Simulation summary

Q: What does r²SCAN give for Ca₃P₄O₁₃ (C2/c)?
A: The gap slope with pressure is 82.5 meV/GPa, the calculated gap slope with log volume is -5.68 eV, the calculated least direct gap slope with log volume is -5.85 eV and the hydrostatic bulk modulus is 68.9 GPa.

Q: What does r²SCAN give for Zr₃GeN₂ (P6₃/mmc)?
A: The mean Bader charge (Zr) is 1.69 e, the mean Bader charge (Ge) is -1.17 e and the mean Bader charge (N) is -1.95 e.

Q: What does r²SCAN give for Sr₂MgZn₃Si₄ (P-4m2)?
A: The formation energy is -0.32 eV/atom.

Q: What does r2SCAN+rVV10 shifted to the HSE06 gap give for C₁₄H₈ClCuN₄ (P2/c)?
A: The refractive index at long wavelengths is 2.06, the electronic permittivity is 4.26, the refractive index at 589 nm is 2.31, the birefringence at long wavelengths is 0.678, the birefringence at 589 nm is 1.154 and the onset of direct absorption at 1 per μm is 1.82 eV.

Q: What does r²SCAN give for PdGa₈ (I4/mmm)?
A: The resistivity times mean free path along worst axis is 8.54 ×10⁻¹⁶ Ω m².

Q: What does r2SCAN+rVV10 give for Fr₂GeP₂ (Ibam)?
A: The volume is 35.1 Å³/atom.

Q: What does r2SCAN+U give for Rb₂UBr₆ (P2₁/c)?
A: The elastic constant (C44) is 5.5 GPa, the elastic constant (C55) is 4.5 GPa, the elastic constant (C66) is 3.1 GPa, the elastic constant (C15) is 0.3 GPa, the elastic constant (C25) is -1.3 GPa and the elastic constant (C35) is -0.6 GPa.

Task: estimate the r²SCAN result for Ta₂CoNi₆ (C2/m).
Answer: resistivity times mean free path along worst axis 27.9 ×10⁻¹⁶ Ω m²

Task: estimate the r²SCAN result for YPt₂Cu₂ (I4/mmm).
Answer: mean Bader basin volume (Y) 14.2 Å³, mean Bader basin volume (Pt) 23.0 Å³ and mean Bader basin volume (Cu) 12.9 Å³

Q: What does r²SCAN give for La₂RhGa₂ (C2/m)?
A: The permittivity at 633 nm (ε1) is -5.0 and the permittivity at 633 nm (ε2) is 16.

Task: estimate the r2SCAN shifted to the HSE06 gap result for NaY₃F₁₀ (Fm-3m).
Answer: refractive index at long wavelengths 1.49, electronic permittivity 2.22, refractive index at 589 nm 1.50, Abbe number 97, onset of direct absorption at 1 per μm 9.03 eV and calculated onset above band gap 0.33 eV

Q: What does HSE give for Ra₃U₂N₆ (I4/mmm)?
A: The calculated band gap is 0.28 eV.

Task: estimate the r2SCAN+rVV10 result for K₃Ta₂BS₁₁ (Cc).
Answer: cohesive energy with spin-orbit coupling 4.46 eV/atom

Task: estimate the r2SCAN+rVV10 result for LaCuSe₂ (P3m1).
Answer: mean Bader basin volume (La) 21.4 Å³, mean Bader basin volume (Cu) 15.7 Å³ and mean Bader basin volume (Se) 31.8 Å³

Q: What does r²SCAN give for Pr₃Cu₃Sb₄ (I-43d) (remark: 4f levels left out)?
A: The calculated least direct gap is 0.38 eV, the calculated band gap with spin-orbit coupling is 0.22 eV and the calculated least direct gap with spin-orbit coupling is 0.31 eV.

Task: estimate the r²SCAN result for Sr₃RuO₆ (R-3).
Answer: bulk over shear modulus 3.22, longitudinal sound speed 5.36 km/s, transverse sound speed 2.51 km/s, mean sound speed 2.83 km/s, Debye temperature 336 K and minimum lattice thermal conductivity 0.92 W/(m K)

Q: What does r²SCAN give for ScTa2Al4 (I4/mmm)?
A: The mean interband ε2 from 800 to 2500 nm is 30.

Q: What does r2SCAN+rVV10 give for TlMgPuBr₆ (P-31c)?
A: The formation energy is -1.60 eV/atom.

Q: What does r2SCAN+rVV10 give for Nb3BrCl7 (Cm)?
A: The field gradient Vzz (Br) is 9.69 ×10²¹ V/m², the field gradient's asymmetry (Br) is 0.00, the quadrupole coupling size (Br) is 72.3 MHz and the highest NQR line (Br) is 36.2 MHz.

Q: What does HSE give for Ca3F7 (C2/m)?
A: The sizes of the largest moments within atomic spheres (F) is 0.68 μB.

Q: What does HSE give for BaSrOTe (P4/nmm)?
A: The calculated least direct gap is 2.45 eV, the calculated band gap with spin-orbit coupling is 2.22 eV and the calculated least direct gap with spin-orbit coupling is 2.22 eV.

Q: What does r2SCAN+rVV10 give for KErSnBr6 (P312)?
A: The volume is 35.8 Å³/atom.

Q: What does r2SCAN+rVV10 give for Ti₃Se₂S₄ (P3m1)?
A: The bulk over shear modulus is 1.43, the longitudinal sound speed is 4.42 km/s, the transverse sound speed is 2.66 km/s, the mean sound speed is 2.94 km/s, the Debye temperature is 321 K and the minimum lattice thermal conductivity is 0.73 W/(m K).

Q: What does r²SCAN give for LaAuZnIn (F-43m)?
A: The states at Fermi level with spin-orbit coupling is 0.41 per eV per atom.